Simulation summary

Ge-I, B_Ge-As_Ge complex, at the measured lattice, charge 0, C3v symmetry
functional: RPBE
mean distance from B to 3 Ge neighbours (for the defect's B, 64-site cell, one k-point): 2.145 Å